Simulation summary

With HSE06 on r2SCAN geometries, we obtain for a Zn atom (bonded to 4 O; 3.29 Å from the defect) at an O vacancy holding one H (charge -1; as H on metal; the missing O was bonded to 1 In, 1 Ga and 1 Zn; nearest metals Ga at 1.8 Å, Zn at 2.1 Å, In at 2.6 Å, Zn at 2.7 Å and Zn at 3.3 Å) in non-crystalline InGaZnO₄ (remark: such values missed their lab check; a learned potential made the glass; it may ionize in a larger cell; metals trap two of the electrons, and in HSE06 such forms are almost never as stable as charge +1; includes a lasting rearrangement of the glass) a C_Q(⁶⁷Zn) of 44.7 MHz.